Simulation summary

[B2GP-PLYP-D3(BJ)//ωB97X-D3(BJ)] the gas-phase dissociative ionization e⁻ + Sn(dmae)2 → Sn(dmae) + dmae⁺ (rearranged) + 2 e⁻, dmae: 2-dimethylaminoethoxo (remark: not checked against measurements): thermochemical threshold energy at 0 K = 8.74 eV
[CCSD(T)//ωB97X-D3(BJ)] the gas-phase dissociative electron attachment e⁻ + In(NHMe)3 → In(NHMe)2⁻ + NHMe (remark: not checked against measurements): thermochemical threshold energy at 0 K = 0.80 eV
[CCSD(T)//ωB97X-D3(BJ)] gas-phase dissociative electron attachment e⁻ + GeCl3(OEt) → GeCl2(OEt) + Cl⁻ (remark: not checked against measurements): thermochemical threshold energy at 0 K = 0.44 eV
[ωB97M-V//ωB97X-D3(BJ)] gas-phase dissociative electron attachment e⁻ + LaH(OiPr)2 → LaH(OiPr) + OiPr⁻ (remark: not checked against measurements): thermochemical threshold energy at 0 K = 3.19 eV
[CCSD(T)//ωB97X-D3(BJ)] the gas-phase dissociative electron attachment e⁻ + Htriaz → triaz + H⁻, parent molecule: 1,3-diisopropyltriazene, triaz: the neutral radical of the 1,3-diisopropyltriazenido ligand (remark: not checked against measurements): thermochemical threshold energy at 0 K = 3.18 eV
[CCSD(T)//ωB97X-D3(BJ)] gas-phase dissociative ionization e⁻ + PMe2(NHtBu) → PMe2⁺ + NHtBu + 2 e⁻ (remark: not checked against measurements): thermochemical threshold energy at 0 K = 11.21 eV
[PBE0-D3(BJ)//ωB97X-D3(BJ)] gas-phase DEA pathway of MoCl₅(NiPr₂) with MoCl₅⁻ as the ionic fragment and NiPr₂ as the neutral fragment (remark: not checked against measurements): thermochemical threshold energy at 0 K = -3.01 eV
[ωB97M-V//ωB97X-D3(BJ)] gas-phase dissociative ionization e⁻ + GaMe(SMe) → GaMe + SMe⁺ (rearranged) + 2 e⁻ (remark: not checked against measurements): thermochemical threshold energy at 0 K = 9.60 eV
[r²SCAN-D4//ωB97X-D3(BJ)] the gas-phase dissociative ionization e⁻ + Mo(CO)5(NMe3) → Mo(CO)4(NMe3) + CO⁺ + 2 e⁻ (remark: not checked against measurements): thermochemical threshold energy at 0 K = 15.44 eV
[r²SCAN-D4//ωB97X-D3(BJ)] the gas-phase dissociative ionization e⁻ + W(CO)4(NCMe) → W(CO)4 + MeCN⁺ + 2 e⁻, NCMe: acetonitrile (remark: not checked against measurements): thermochemical threshold energy at 0 K = 13.39 eV
[r²SCAN-D4//ωB97X-D3(BJ)] the gas-phase dissociative ionization e⁻ + W(CO)4(NMe3) → W(CO)4 + NMe3⁺ + 2 e⁻ (remark: not checked against measurements): thermochemical threshold energy at 0 K = 9.22 eV
[CCSD(T)//ωB97X-D3(BJ)] the gas-phase dissociative electron attachment e⁻ + Si(OMe)2(OEt) → Si(OMe)2 + OEt⁻ (remark: not checked against measurements): thermochemical threshold energy at 0 K = 1.18 eV
[PBE0-D3(BJ)//ωB97X-D3(BJ)] gas-phase ion-pair formation e⁻ + BCpMe2 → BMe2⁺ + Cp⁻ + e⁻ (remark: not checked against measurements): thermochemical threshold energy at 0 K = 7.88 eV
[ωB97M-V//ωB97X-D3(BJ)] gas-phase dissociative ionization e⁻ + Cu(acac)(PMe3) → Cu(PMe3) + acac⁺ (rearranged) + 2 e⁻, acac: acetylacetonato (remark: not checked against measurements): thermochemical threshold energy at 0 K = 12.65 eV
[CCSD(T)//ωB97X-D3(BJ)] the gas-phase dissociative ionization e⁻ + TeH(NiPr2) → Te(NiPr2)⁺ + H + 2 e⁻ (remark: not checked against measurements; a ground state's spin is unsure): thermochemical threshold energy at 0 K = 9.51 eV
[PBE0-D3(BJ)//ωB97X-D3(BJ)] gas-phase dissociative ionization e⁻ + WO2(NEt2)2 → WO2(NEt2) + NEt2⁺ (rearranged) + 2 e⁻ (remark: not checked against measurements): thermochemical threshold energy at 0 K = 8.97 eV
[PBE0-D3(BJ)//ωB97X-D3(BJ)] gas-phase dissociative ionization e⁻ + MoCl4(thf)2 → MoCl3(thf)2 + Cl⁺ + 2 e⁻, thf: tetrahydrofuran (remark: not checked against measurements): thermochemical threshold energy at 0 K = 15.95 eV
[CCSD(T)//ωB97X-D3(BJ)] gas-phase ion-pair formation e⁻ + MoCp(NH2)2 → MoCp(NH2)⁺ + NH2⁻ + e⁻ (remark: not checked against measurements; a ground state's spin is unsure): thermochemical threshold energy at 0 K = 8.47 eV
[r²SCAN-D4//ωB97X-D3(BJ)] the gas-phase dissociative electron attachment e⁻ + TeH(NiPr2) → TeH + NiPr2⁻ (remark: not checked against measurements): thermochemical threshold energy at 0 K = 0.72 eV
[CCSD(T)//ωB97X-D3(BJ)] gas-phase dissociative ionization e⁻ + HiPr-fmd → (CH3)2CHNCHNH⁺ (rearranged) + iPr + 2 e⁻, parent molecule: N,N'-diisopropylformamidine: thermochemical threshold energy at 0 K = 9.28 eV
[ωB97M-V//ωB97X-D3(BJ)] the gas-phase ion-pair formation e⁻ + SeH(NHtBu) → SeH⁻ + NHtBu⁺ (rearranged) + e⁻ (remark: not checked against measurements): thermochemical threshold energy at 0 K = 5.04 eV
[PBE0-D3(BJ)//ωB97X-D3(BJ)] gas-phase ion-pair formation e⁻ + In(NH2)(NHtBu)2 → In(NHtBu)2⁺ + NH2⁻ + e⁻ (remark: not checked against measurements): thermochemical threshold energy at 0 K = 8.27 eV
[r²SCAN-D4//ωB97X-D3(BJ)] gas-phase dissociative electron attachment e⁻ + AsMe2(NHtBu) → AsMe(NHtBu)⁻ + CH3 (remark: not checked against measurements): thermochemical threshold energy at 0 K = 1.76 eV
[ωB97M-V//ωB97X-D3(BJ)] gas-phase dissociative ionization e⁻ + Ta(CH2SiMe3)Cl4 → TaCl4 + CH2SiMe3⁺ (rearranged) + 2 e⁻ (remark: not checked against measurements): thermochemical threshold energy at 0 K = 8.89 eV
[ωB97M-V//ωB97X-D3(BJ)] gas-phase dissociative ionization e⁻ + MoO₂Cl₂(thf) → MoOCl₂(thf)⁺ + O + 2 e⁻, thf: tetrahydrofuran (remark: not checked against measurements): thermochemical threshold energy at 0 K = 12.56 eV
[CCSD(T)//ωB97X-D3(BJ)] gas-phase ion-pair formation e⁻ + ZrCp(OH)2 → ZrCp(OH)⁺ + OH⁻ + e⁻ (remark: not checked against measurements): thermochemical threshold energy at 0 K = 9.59 eV
[CCSD(T)//ωB97X-D3(BJ)] the gas-phase ion-pair formation e⁻ + TeMe(NEt2) → Te(NEt2)⁺ + CH3⁻ + e⁻ (remark: not checked against measurements; a ground state's spin is unsure): thermochemical threshold energy at 0 K = 9.19 eV
[CCSD(T)//ωB97X-D3(BJ)] gas-phase dissociative electron attachment e⁻ + Sn(nBu)Cl2 → Sn(nBu)Cl + Cl⁻ (remark: not checked against measurements): thermochemical threshold energy at 0 K = -1.03 eV
[PBE0-D3(BJ)//ωB97X-D3(BJ)] the gas-phase dissociative ionization e⁻ + MoO2H(iPr-amd) → MoO2H + iPr-amd⁺ (rearranged) + 2 e⁻, iPr-amd: N,N'-diisopropylacetamidinato (remark: not checked against measurements): thermochemical threshold energy at 0 K = 10.18 eV
[PBE0-D3(BJ)//ωB97X-D3(BJ)] gas-phase dissociative ionization e⁻ + Mg(SiMe3)2 → Mg(SiMe3) + SiMe3⁺ + 2 e⁻ (remark: not checked against measurements): thermochemical threshold energy at 0 K = 8.40 eV
[PBE0-D3(BJ)//ωB97X-D3(BJ)] gas-phase ion-pair channel Sc(isopropyl)Cl₂ + e⁻ → ScCl₂⁻ + isopropyl cation + e⁻ (remark: not checked against measurements): thermochemical threshold energy at 0 K = 8.58 eV
[B2GP-PLYP-D3(BJ)//ωB97X-D3(BJ)] gas-phase dissociative electron attachment e⁻ + LaH(NMe2)2 → La(NMe2)2 + H⁻ (remark: not checked against measurements): thermochemical threshold energy at 0 K = 2.27 eV